First-principles data

An O atom (bonded to 1 Ga and 2 Zn; 2.91 Å from the defect) at interstitial H (charge +1; as a hydroxyl; nearest metals Ga at 2.5 Å, Ga at 2.6 Å, In at 2.6 Å, Ga at 2.9 Å and Zn at 3.1 Å) in InGaZnO4 with an amorphous structure was studied in DFT (r2SCAN) (remark: not checked against measurements; a learned potential made the glass; without the cell's charged background, about 0.2 eV higher per unit of positive charge; with the core hole its sign may differ), where its initial-state O 1s core-level shift (CLS) from the mean O binding energy in the defect-free film equals -0.23 eV and its initial-state oxygen 1s core-electron binding energy minus that of the same atom without the defect equals 0.11 eV.